Relaxed structures from a DFT study of Ta on Si's site at the C core of the 90° Shockley partial in SiC (F-43m)

They can include metastable forms and reference structures, such as a clean host or a free molecule. Learned potentials proposed many of the starting structures, and made any amorphous part.

The defect in the dipole's cell (C288Si287Ta, charge +1), relaxed in r2SCAN:
576
Lattice="15.0888 -15.1411 0.0158 16.9147 15.1411 -0.0209 0 0 12.3218" pbc="T T T"
Si 17.459 -12.285 0.011
C 8.446 -7.864 0.012
Si 15.611 -7.252 0.005
C 15.646 -5.362 0.005
C 20.922 -5.392 0.005
Si 22.693 -4.811 0.019
Si 6.6 -4.688 0.009
Si 17.432 -4.737 0.003
C 22.742 -2.922 0.017
C 27.827 -2.902 0.018
C 6.523 -2.8 0.005
C 17.54 -2.845 0.001
Si 2.871 -2.194 0.011
Si 14.035 -2.195 0.003
C 2.61 -0.308 0.033
C 14.298 -0.313 0.004
Si 0.807 0.323 0.006
Si 6.049 0.361 0.017
C 16.283 2.212 -0.002
C 27.269 2.181 0.001
Si 18.082 2.845 -0.007
Si 23.553 2.803 0.023
Si 12.826 2.897 0
C 18.156 4.735 0
C 23.551 4.713 0.009
C 12.869 4.763 0.006
Si 14.63 5.378 0.003
Si 19.951 5.358 0.001
Si 25.36 5.359 -0.005
C 9.339 7.236 -0.002
C 14.636 7.256 0.007
C 19.968 7.255 0
Si 11.103 7.846 0.02
Si 16.4 7.889 0
Si 21.755 7.897 0.002
C 11.076 9.713 0.048
C 16.36 9.777 -0.003
C 21.73 9.795 -0.006
Si 12.82 10.358 0.01
Si 18.125 10.411 -0.007
C 18.026 12.3 -0.013
Si 14.46 12.912 -0.011
Si 24.507 -2.374 0.142
Si 10.915 0.5 0.138
C 25.058 -0.567 0.467
Si 8.814 0.504 1.165
C 26.514 -0.484 1.339
C 9.411 -2.728 1.448
C 13.052 -12.928 1.546
Si 14.818 -12.291 1.55
C 14.739 -10.403 1.548
C 20.03 -10.371 1.53
Si 11.151 -9.772 1.549
Si 16.508 -9.772 1.547
C 11.14 -7.866 1.545
C 16.491 -7.885 1.545
C 21.774 -7.889 1.538
Si 18.26 -7.257 1.544
Si 12.938 -7.242 1.547
C 18.289 -5.375 1.544
C 7.55 -5.289 1.546
C 12.971 -5.344 1.547
Si 20.061 -4.771 1.546
Si 9.369 -4.653 1.507
Si 14.775 -4.726 1.546
C 20.143 -2.886 1.54
C 14.882 -2.834 1.548
Si 16.697 -2.204 1.539
Si 11.34 -2.148 1.526
C 22.186 -0.438 1.488
C 16.944 -0.317 1.526
Si 18.765 0.312 1.497
Si 30.168 0.319 1.514
C 3.259 2.228 1.533
C 13.651 2.22 1.541
C 18.97 2.2 1.526
C 8.45 2.316 1.466
Si 20.801 2.807 1.524
Si 26.315 2.812 1.536
Si 4.983 2.901 1.516
Si 10.201 2.944 1.525
Si 15.427 2.851 1.54
C 15.497 4.738 1.542
C 20.854 4.71 1.539
C 26.269 4.718 1.533
C 10.221 4.792 1.539
Si 6.697 5.394 1.508
Si 11.99 5.377 1.544
Si 17.275 5.37 1.539
C 17.291 7.261 1.54
C 22.669 7.262 1.545
Si 13.746 7.872 1.547
Si 19.071 7.893 1.539
C 13.71 9.752 1.55
C 19.039 9.789 1.535
Si 15.46 10.396 1.537
Si 20.819 10.435 1.534
C 15.362 12.284 1.526
Si 17.104 12.932 1.524
C 16.878 14.824 1.519
Si 23.544 -7.306 1.551
Si 7.547 -7.217 1.556
C 23.536 -5.455 1.561
Si 25.284 -4.853 1.628
C 3.821 -2.811 1.555
Si 21.915 -2.322 1.555
Si 26.941 -2.334 1.569
Si 5.608 -2.142 1.567
C 5.333 -0.257 1.613
C 11.759 -0.298 1.589
Si 3.478 0.343 1.564
Si 13.502 0.329 1.559
C 24.446 2.267 1.608
Si 22.654 5.347 1.555
C 11.989 7.241 1.556
C 25.24 -2.998 1.716
Ta 24.055 0.269 1.978
C 9.093 -0.276 2.893
Si 8.601 -2.101 3.021
C 29.264 -0.331 3.012
Si 21.348 0.254 3.045
Si 27.403 0.285 2.994
Si 7.579 2.943 3.014
C 7.58 4.797 3.042
C 15.713 -12.925 3.089
Si 17.465 -12.287 3.092
C 12.055 -10.412 3.087
C 17.394 -10.404 3.087
Si 13.841 -9.776 3.087
Si 19.15 -9.766 3.081
C 8.445 -7.868 3.094
C 13.826 -7.882 3.085
C 19.129 -7.894 3.083
Si 15.61 -7.255 3.085
Si 20.892 -7.287 3.082
Si 10.242 -7.217 3.083
C 15.646 -5.365 3.084
C 20.897 -5.429 3.088
C 10.259 -5.294 3.07
Si 22.661 -4.87 3.098
Si 12.084 -4.698 3.086
Si 17.43 -4.739 3.084
Si 6.652 -4.631 3.092
C 22.657 -3.041 3.103
C 27.838 -2.901 3.104
C 12.167 -2.802 3.096
C 17.535 -2.849 3.08
C 6.645 -2.666 3.091
Si 2.864 -2.196 3.088
Si 14.025 -2.189 3.09
Si 19.323 -2.234 3.078
C 2.619 -0.306 3.087
C 14.301 -0.307 3.111
C 19.557 -0.339 3.052
Si 0.82 0.325 3.07
Si 10.866 0.347 3.091
Si 16.107 0.325 3.085
C 21.685 2.147 3.082
C 11.017 2.236 3.06
C 16.291 2.212 3.077
C 27.243 2.179 3.057
C 5.822 2.349 3.068
Si 18.09 2.843 3.071
Si 29.043 2.833 3.06
Si 12.791 2.853 3.076
C 12.848 4.734 3.083
C 18.163 4.736 3.076
C 23.552 4.712 3.124
Si 9.343 5.392 3.074
Si 14.619 5.363 3.082
Si 19.958 5.36 3.079
Si 25.366 5.355 3.084
C 9.338 7.246 3.083
C 14.628 7.245 3.085
C 19.978 7.265 3.077
Si 11.107 7.838 3.102
Si 16.395 7.883 3.08
Si 21.771 7.913 3.082
C 11.089 9.693 3.129
C 16.357 9.772 3.076
C 21.761 9.833 3.074
Si 12.823 10.354 3.096
Si 18.122 10.408 3.073
C 18.021 12.297 3.064
Si 14.459 12.917 3.057
Si 6.013 0.499 3.215
Si 23.548 2.813 3.184
Si 24.34 -2.406 3.308
C 23.807 -0.609 3.921
Si 8.106 0.509 4.251
C 22.267 -0.52 4.458
C 8.439 2.318 4.55
C 13.038 -12.935 4.622
Si 14.811 -12.298 4.628
C 14.735 -10.408 4.628
C 20.029 -10.367 4.631
Si 11.154 -9.773 4.629
Si 16.506 -9.775 4.627
C 11.141 -7.868 4.622
C 16.488 -7.889 4.626
C 21.777 -7.887 4.622
Si 18.258 -7.26 4.624
Si 23.547 -7.296 4.64
Si 7.544 -7.221 4.636
Si 12.938 -7.244 4.624
C 18.283 -5.381 4.625
C 23.545 -5.44 4.648
C 7.549 -5.295 4.632
C 12.972 -5.349 4.622
Si 20.054 -4.779 4.626
Si 9.365 -4.657 4.623
Si 14.775 -4.729 4.624
C 20.123 -2.903 4.626
C 3.804 -2.83 4.622
C 14.886 -2.84 4.624
C 9.403 -2.731 4.619
Si 21.887 -2.352 4.631
Si 26.962 -2.284 4.641
Si 16.696 -2.206 4.621
Si 5.573 -2.143 4.628
C 26.726 -0.386 4.56
C 16.944 -0.32 4.619
Si 3.416 0.335 4.646
Si 13.438 0.34 4.647
Si 18.742 0.314 4.603
Si 30.152 0.314 4.574
C 3.253 2.228 4.622
C 13.639 2.221 4.62
C 18.958 2.203 4.611
Si 15.425 2.847 4.616
Si 20.783 2.818 4.62
Si 26.344 2.816 4.636
Si 4.979 2.906 4.62
Si 10.195 2.897 4.598
C 15.495 4.735 4.62
C 20.845 4.718 4.621
C 26.28 4.717 4.618
C 10.217 4.763 4.609
Si 6.699 5.393 4.594
Si 11.984 5.365 4.626
Si 17.275 5.366 4.617
Si 22.646 5.356 4.649
C 11.987 7.232 4.638
C 17.289 7.256 4.619
C 22.664 7.268 4.628
Si 13.747 7.865 4.627
Si 19.069 7.888 4.618
C 13.713 9.742 4.628
C 19.035 9.781 4.612
Si 15.46 10.396 4.616
Si 20.813 10.425 4.612
C 15.363 12.288 4.602
Si 17.107 12.932 4.601
C 16.883 14.825 4.583
Si 25.307 -4.852 4.692
Si 11.296 -2.151 4.651
C 5.16 -0.283 4.682
C 11.578 -0.269 4.694
C 24.56 2.134 4.728
C 25.292 -3.006 4.755
Si 24.996 0.241 5.023
C 7.823 -0.284 5.962
C 10.272 -5.324 6.15
Si 8.318 -2.136 6.093
C 19.621 -0.342 6.109
C 29.361 -0.338 6.128
Si 21.484 0.248 6.074
Si 27.574 0.262 6.094
C 21.688 2.15 6.137
C 5.873 2.254 6.145
Si 7.588 2.93 6.102
C 7.579 4.785 6.128
Si 9.345 5.379 6.149
C 18.026 12.3 6.145
Si 14.472 12.906 6.147
C 15.708 -12.926 6.17
Si 17.459 -12.286 6.172
C 12.054 -10.412 6.169
C 17.395 -10.399 6.168
Si 13.839 -9.775 6.17
Si 19.149 -9.746 6.163
C 8.442 -7.877 6.175
C 13.823 -7.881 6.167
C 19.137 -7.873 6.164
Si 15.608 -7.255 6.167
Si 20.906 -7.262 6.163
Si 10.242 -7.234 6.163
C 15.643 -5.364 6.167
C 20.928 -5.387 6.168
Si 22.701 -4.798 6.187
Si 6.599 -4.689 6.171
Si 12.091 -4.712 6.162
Si 17.429 -4.738 6.165
C 22.757 -2.909 6.189
C 27.846 -2.919 6.175
C 6.522 -2.801 6.166
C 12.196 -2.822 6.161
C 17.533 -2.847 6.164
Si 2.871 -2.194 6.171
Si 14.033 -2.197 6.163
Si 19.326 -2.227 6.158
C 2.611 -0.308 6.192
C 14.297 -0.314 6.164
Si 0.809 0.323 6.165
Si 16.094 0.323 6.152
Si 6.048 0.36 6.178
C 16.283 2.211 6.157
C 27.267 2.158 6.163
C 11.074 2.344 6.154
Si 18.083 2.843 6.153
Si 23.536 2.758 6.221
Si 29.047 2.835 6.154
Si 12.826 2.896 6.16
C 18.156 4.733 6.159
C 23.549 4.684 6.182
C 12.869 4.762 6.166
Si 25.352 5.339 6.162
Si 14.63 5.377 6.163
Si 19.95 5.356 6.162
C 9.341 7.234 6.16
C 14.636 7.255 6.167
C 19.967 7.254 6.16
Si 11.106 7.839 6.183
Si 16.399 7.888 6.16
Si 21.754 7.895 6.165
C 11.086 9.701 6.214
C 16.36 9.776 6.157
C 21.728 9.794 6.156
Si 12.828 10.349 6.17
Si 18.125 10.41 6.153
Si 24.527 -2.331 6.333
Si 10.916 0.499 6.299
C 25.081 -0.505 6.807
Si 8.814 0.503 7.326
C 26.601 -0.495 7.494
C 9.41 -2.73 7.609
C 8.45 2.316 7.627
C 13.053 -12.933 7.706
Si 14.817 -12.293 7.71
C 14.739 -10.405 7.709
C 20.031 -10.37 7.691
Si 11.133 -9.797 7.71
Si 16.508 -9.772 7.708
C 11.13 -7.882 7.706
C 16.491 -7.885 7.706
C 21.776 -7.887 7.699
Si 12.931 -7.25 7.708
Si 18.262 -7.254 7.705
Si 23.547 -7.303 7.712
Si 7.544 -7.223 7.717
C 23.544 -5.453 7.721
C 12.966 -5.35 7.708
C 18.291 -5.372 7.705
C 7.549 -5.293 7.706
Si 20.065 -4.76 7.707
Si 9.367 -4.656 7.668
Si 14.771 -4.729 7.707
C 20.147 -2.874 7.701
C 3.82 -2.81 7.716
C 14.878 -2.836 7.709
Si 21.92 -2.282 7.716
Si 26.969 -2.335 7.723
Si 16.692 -2.205 7.702
Si 5.607 -2.142 7.729
Si 11.339 -2.15 7.688
C 22.167 -0.389 7.657
C 16.934 -0.318 7.69
Si 3.477 0.343 7.725
Si 13.503 0.328 7.72
Si 18.752 0.311 7.664
Si 30.178 0.315 7.674
C 3.259 2.228 7.694
C 13.651 2.219 7.702
C 18.961 2.199 7.689
Si 26.27 2.734 7.709
Si 20.791 2.807 7.693
Si 4.983 2.901 7.677
Si 10.202 2.943 7.686
Si 15.428 2.85 7.701
C 15.497 4.737 7.703
C 20.847 4.71 7.7
C 26.244 4.671 7.696
C 10.222 4.791 7.7
Si 22.652 5.336 7.721
Si 6.697 5.396 7.669
Si 11.991 5.374 7.706
Si 17.275 5.369 7.7
C 11.991 7.236 7.719
C 17.29 7.26 7.701
C 22.667 7.257 7.705
Si 13.748 7.87 7.71
Si 19.069 7.893 7.699
C 13.714 9.748 7.713
C 19.038 9.789 7.696
Si 15.462 10.395 7.699
Si 20.818 10.435 7.694
C 15.369 12.281 7.688
Si 17.108 12.931 7.685
C 16.886 14.822 7.68
Si 25.293 -4.849 7.787
C 5.332 -0.257 7.774
C 11.759 -0.299 7.75
C 24.381 2.108 7.807
C 25.266 -3.003 7.875
Si 23.91 0.231 8.03
C 9.093 -0.276 9.054
Si 27.421 0.272 9.12
C 15.713 -12.926 9.25
C 12.053 -10.416 9.247
C 17.395 -10.403 9.247
Si 13.838 -9.778 9.247
Si 19.15 -9.764 9.242
C 13.825 -7.884 9.246
C 19.132 -7.891 9.244
Si 15.609 -7.256 9.246
Si 20.895 -7.281 9.241
Si 10.238 -7.224 9.242
C 15.646 -5.366 9.245
C 20.902 -5.422 9.246
C 10.257 -5.298 9.23
Si 12.082 -4.701 9.247
Si 17.43 -4.737 9.244
C 22.673 -3.029 9.248
C 17.534 -2.849 9.242
Si 19.321 -2.227 9.238
Si 8.601 -2.101 9.181
C 2.618 -0.306 9.25
C 19.547 -0.337 9.219
C 29.282 -0.333 9.173
Si 0.819 0.324 9.234
Si 16.104 0.324 9.249
Si 21.337 0.266 9.182
C 11.017 2.236 9.221
C 16.288 2.212 9.24
C 27.248 2.17 9.22
C 5.822 2.349 9.229
Si 18.087 2.843 9.234
Si 29.038 2.827 9.218
Si 7.579 2.943 9.175
Si 12.792 2.853 9.237
C 12.849 4.733 9.245
C 18.16 4.736 9.238
C 7.581 4.797 9.203
Si 25.353 5.339 9.241
Si 9.344 5.392 9.234
Si 14.619 5.362 9.244
Si 19.955 5.361 9.24
C 9.34 7.246 9.243
C 14.629 7.245 9.248
C 19.977 7.266 9.238
Si 16.395 7.883 9.242
Si 21.769 7.914 9.24
C 16.357 9.772 9.24
C 21.76 9.835 9.233
Si 18.122 10.408 9.235
C 18.02 12.297 9.228
Si 14.465 12.917 9.22
Si 17.465 -12.287 9.253
C 8.442 -7.877 9.253
Si 22.667 -4.857 9.252
Si 6.651 -4.631 9.252
C 27.848 -2.904 9.27
C 12.165 -2.803 9.257
C 6.644 -2.666 9.251
Si 2.863 -2.196 9.25
Si 14.024 -2.19 9.252
C 14.299 -0.307 9.274
Si 10.866 0.346 9.252
C 21.66 2.156 9.254
Si 23.529 2.769 9.328
C 23.546 4.689 9.28
Si 11.109 7.838 9.263
C 11.093 9.691 9.289
Si 12.827 10.354 9.258
Si 24.354 -2.362 9.415
Si 6.012 0.499 9.376
C 23.839 -0.524 9.868
Si 8.106 0.509 10.411
C 22.31 -0.511 10.565
C 26.743 -0.369 10.701
Si 30.146 0.314 10.737
C 8.439 2.318 10.71
C 13.038 -12.934 10.782
Si 14.811 -12.297 10.788
C 14.736 -10.407 10.788
C 20.029 -10.367 10.791
Si 11.155 -9.77 10.786
Si 16.506 -9.774 10.787
C 11.142 -7.865 10.782
C 16.489 -7.888 10.786
C 21.777 -7.887 10.782
Si 18.259 -7.259 10.783
Si 23.546 -7.295 10.798
Si 7.544 -7.219 10.792
Si 12.939 -7.243 10.785
C 18.286 -5.378 10.785
C 23.543 -5.439 10.804
C 7.549 -5.293 10.791
C 12.973 -5.348 10.782
Si 20.058 -4.775 10.783
Si 25.3 -4.842 10.838
Si 9.365 -4.656 10.782
Si 14.776 -4.728 10.785
C 20.133 -2.898 10.781
C 3.804 -2.829 10.784
C 14.887 -2.839 10.785
C 9.403 -2.731 10.78
Si 21.901 -2.342 10.766
Si 26.954 -2.272 10.792
Si 11.296 -2.151 10.812
Si 16.698 -2.205 10.783
Si 5.573 -2.143 10.789
C 5.16 -0.282 10.843
C 16.944 -0.319 10.784
Si 3.416 0.335 10.808
Si 13.438 0.34 10.809
Si 18.745 0.315 10.764
C 3.252 2.228 10.783
C 13.639 2.221 10.782
C 18.954 2.205 10.778
Si 15.424 2.847 10.779
Si 20.777 2.823 10.777
Si 26.346 2.824 10.785
Si 4.979 2.907 10.781
Si 10.195 2.898 10.759
C 15.495 4.735 10.783
C 20.843 4.723 10.784
C 26.282 4.723 10.777
C 10.217 4.764 10.77
Si 6.699 5.394 10.754
Si 11.985 5.366 10.788
Si 17.275 5.367 10.779
Si 22.645 5.36 10.795
C 11.987 7.234 10.801
C 17.289 7.257 10.781
C 22.663 7.271 10.784
Si 13.746 7.867 10.791
Si 19.069 7.889 10.779
C 13.712 9.745 10.795
C 19.035 9.782 10.774
Si 15.459 10.398 10.78
Si 20.813 10.426 10.773
C 15.361 12.29 10.77
Si 17.105 12.933 10.766
C 16.879 14.826 10.75
C 25.275 -2.99 10.885
C 11.578 -0.268 10.856
C 24.564 2.149 10.877
Si 24.994 0.269 11.037
C 7.824 -0.284 12.122
Si 21.524 0.254 12.197
Si 27.546 0.289 12.249
C 15.707 -12.925 12.331
C 12.059 -10.403 12.329
C 17.394 -10.399 12.329
Si 13.843 -9.771 12.329
Si 19.148 -9.748 12.323
C 13.827 -7.877 12.327
C 19.135 -7.874 12.324
Si 20.904 -7.266 12.322
Si 10.247 -7.226 12.322
C 10.274 -5.319 12.31
Si 12.093 -4.709 12.322
C 12.197 -2.82 12.322
Si 19.336 -2.228 12.313
Si 8.319 -2.135 12.254
C 19.646 -0.339 12.266
C 29.334 -0.332 12.299
Si 16.095 0.324 12.314
C 21.707 2.156 12.295
C 5.873 2.255 12.305
C 11.073 2.345 12.315
Si 29.055 2.844 12.312
Si 7.588 2.93 12.263
C 7.579 4.786 12.289
Si 9.345 5.381 12.309
